amorphous In-Ga-Zn oxide (In:Ga:Zn = 2:3:1), Ga atom (bonded to 4 O; to 5 O without the defect; 2.24 Å from the defect) at an O vacancy holding one H (charge +1; as H on metal; the missing O was bonded to 1 In, 2 Ga and 1 Zn; nearest metals Ga at 2.0 Å, Ga at 2.2 Å, Zn at 2.2 Å, In at 2.6 Å and Ga at 2.9 Å) by r²SCAN (remark: not checked against measurements; a learned potential made the glass; includes a lasting rearrangement of the glass; without the cell's charged background, about 0.2 eV higher per unit of positive charge; with the core hole its sign may differ) → initial-state Ga 1s binding energy relative to the average for gallium in the defect-free film 0.73 eV, initial-state Ga 1s core-level shift (CLS) from the same atom's binding energy in the pristine structure 0.69 eV
a-InGaZnO4, Ga atom (bonded to 4 O; 2.71 Å from the defect) at an O vacancy (charge +2; the missing O was bonded to 1 In and 2 Zn; nearest metals In at 2.2 Å, Zn at 2.4 Å, Zn at 2.5 Å, Ga at 2.7 Å and Ga at 2.8 Å) by r²SCAN (remark: not checked against measurements; a learned potential made the glass; without the cell's charged background, about 0.2 eV higher per unit of positive charge; with the core hole its sign may differ) → initial-state Ga 1s binding energy relative to the average for gallium in the defect-free film 0.48 eV, initial-state Ga 1s core-level shift (CLS) from the same atom's binding energy in the pristine structure 0.35 eV
a-Ga2O3, Ga atom (bonded to 4 O; 2.77 Å from the defect) at interstitial H (charge +1; as a hydroxyl; nearest metals Ga at 2.5 Å, Ga at 2.7 Å, Ga at 2.8 Å, Ga at 2.8 Å and Ga at 2.8 Å) by r²SCAN (remark: not checked against measurements; a learned potential made the glass; without the cell's charged background, about 0.2 eV higher per unit of positive charge; with the core hole its sign may differ) → initial-state Ga 1s binding energy relative to the average for gallium in the defect-free film 0.15 eV, initial-state Ga 1s core-level shift (CLS) from the same atom's binding energy in the pristine structure 0.08 eV
amorphous indium-gallium oxide (1:1 In:Ga), Ga atom (bonded to 4 O and 1 H; to 5 O without the defect; 2.08 Å from the defect) at an O vacancy holding one H (charge +1; as H on metal; the missing O was bonded to 2 In and 2 Ga; nearest metals In at 2.2 Å, Ga at 2.4 Å, Ga at 2.4 Å, In at 2.8 Å and Ga at 3.4 Å) by r²SCAN (remark: not checked against measurements; a learned potential made the glass; without the cell's charged background, about 0.2 eV higher per unit of positive charge; with the core hole its sign may differ) → initial-state Ga 1s binding energy relative to the average for gallium in the defect-free film 0.29 eV, initial-state Ga 1s core-level shift (CLS) from the same atom's binding energy in the pristine structure -0.02 eV
amorphous gallium-zinc oxide (1:1 Ga:Zn), Ga atom (bonded to 4 O; 3.68 Å from the defect) at an O vacancy (charge 0; the missing O was bonded to 1 Ga and 2 Zn; nearest metals Ga at 1.4 Å, Zn at 1.6 Å, Zn at 2.2 Å, Ga at 3.1 Å and Ga at 3.5 Å) by r²SCAN (remark: not checked against measurements; a learned potential made the glass; with the core hole its sign may differ) → initial-state Ga 1s binding energy relative to the average for gallium in the defect-free film -0.18 eV, initial-state Ga 1s core-level shift (CLS) from the same atom's binding energy in the pristine structure -0.07 eV
amorphous indium gallium zinc oxide with an atomic ratio of In:Ga:Zn = 1:2:1, Ga atom (bonded to 5 O; 2.56 Å from the defect) at interstitial H (charge -1; as a hydroxyl; nearest metals Ga at 2.5 Å, Ga at 2.6 Å, Ga at 2.9 Å, Ga at 3.0 Å and Zn at 3.2 Å) by r²SCAN (remark: not checked against measurements; a learned potential made the glass; metals trap two of the electrons, and in HSE06 such forms are almost never as stable as charge +1; without the cell's charged background, about 0.2 eV higher per unit of positive charge; with the core hole its sign may differ) → initial-state Ga 1s binding energy relative to the average for gallium in the defect-free film 0.18 eV, initial-state Ga 1s core-level shift (CLS) from the same atom's binding energy in the pristine structure 0.04 eV
amorphous gallium-zinc oxide (2:1 Ga:Zn), Ga atom (bonded to 4 O and 1 H; to 5 O without the defect; 1.79 Å from the defect) at an O vacancy holding one H (charge +1; as H on metal; the missing O was bonded to 3 Ga; nearest metals Ga at 1.8 Å, Ga at 2.0 Å, Ga at 2.3 Å, Zn at 3.2 Å and Ga at 3.3 Å) by r²SCAN (remark: not checked against measurements; a learned potential made the glass; without the cell's charged background, about 0.2 eV higher per unit of positive charge; with the core hole its sign may differ) → initial-state Ga 1s binding energy relative to the average for gallium in the defect-free film 0.76 eV, initial-state Ga 1s core-level shift (CLS) from the same atom's binding energy in the pristine structure 0.47 eV
amorphous indium gallium zinc oxide with an atomic ratio of In:Ga:Zn = 2:2:1, Ga atom (bonded to 4 O; 2.60 Å from the defect) at interstitial H (charge -1; as H on metal; nearest metals In at 1.7 Å, Ga at 2.5 Å, Ga at 2.6 Å, Zn at 3.2 Å and Ga at 3.3 Å) by r²SCAN (remark: not checked against measurements; a learned potential made the glass; usually not the lowest form at this charge; includes a lasting rearrangement of the glass; without the cell's charged background, about 0.2 eV higher per unit of positive charge; with the core hole its sign may differ) → initial-state Ga 1s binding energy relative to the average for gallium in the defect-free film -0.01 eV, initial-state Ga 1s core-level shift (CLS) from the same atom's binding energy in the pristine structure -0.03 eV
amorphous indium gallium zinc oxide with an atomic ratio of In:Ga:Zn = 3:1:1, Ga atom (bonded to 4 O; 3.45 Å from the defect) at an O vacancy (charge +2; the missing O was bonded to 2 In and 2 Zn; nearest metals Zn at 2.2 Å, In at 2.4 Å, In at 2.5 Å, Zn at 2.7 Å and Ga at 3.4 Å) by r²SCAN (remark: not checked against measurements; a learned potential made the glass; without the cell's charged background, about 0.2 eV higher per unit of positive charge; with the core hole its sign may differ) → initial-state Ga 1s binding energy relative to the average for gallium in the defect-free film 0.27 eV, initial-state Ga 1s core-level shift (CLS) from the same atom's binding energy in the pristine structure 0.18 eV
amorphous indium gallium zinc oxide with an atomic ratio of In:Ga:Zn = 1:3:2, Ga atom (bonded to 4 O; 3.65 Å from the defect) at interstitial H (charge -1; as a hydroxyl; nearest metals Ga at 2.4 Å, In at 2.7 Å, In at 2.8 Å, Ga at 3.1 Å and Zn at 3.4 Å) by r²SCAN (remark: not checked against measurements; a learned potential made the glass; metals trap two of the electrons, and in HSE06 such forms are almost never as stable as charge +1; without the cell's charged background, about 0.2 eV higher per unit of positive charge; with the core hole its sign may differ) → initial-state Ga 1s binding energy relative to the average for gallium in the defect-free film -0.11 eV, initial-state Ga 1s core-level shift (CLS) from the same atom's binding energy in the pristine structure 0.25 eV
amorphous indium gallium zinc oxide with an atomic ratio of In:Ga:Zn = 1:1:4, Ga atom (bonded to 4 O; 3.17 Å from the defect) at interstitial H (charge -1; as a hydroxyl; nearest metals Zn at 2.5 Å, Zn at 2.5 Å, Zn at 2.5 Å, Zn at 2.6 Å and Zn at 3.1 Å) by r²SCAN (remark: not checked against measurements; a learned potential made the glass; metals trap two of the electrons, and in HSE06 such forms are almost never as stable as charge +1; without the cell's charged background, about 0.2 eV higher per unit of positive charge; with the core hole its sign may differ) → initial-state Ga 1s binding energy relative to the average for gallium in the defect-free film 0.03 eV, initial-state Ga 1s core-level shift (CLS) from the same atom's binding energy in the pristine structure -0.04 eV
amorphous In-Ga-Zn oxide (In:Ga:Zn = 4:2:3), Ga atom (bonded to 4 O; 3.78 Å from the defect) (the higher in shift of 2 such) at an O vacancy (charge 0; the missing O was bonded to 2 In and 1 Ga; nearest metals Ga at 1.4 Å, In at 1.8 Å, In at 2.3 Å, Zn at 2.7 Å and Zn at 3.4 Å) by r²SCAN (remark: not checked against measurements; a learned potential made the glass; with the core hole its sign may differ) → initial-state Ga 1s binding energy relative to the average for gallium in the defect-free film 0.21 eV, initial-state Ga 1s core-level shift (CLS) from the same atom's binding energy in the pristine structure -0.01 eV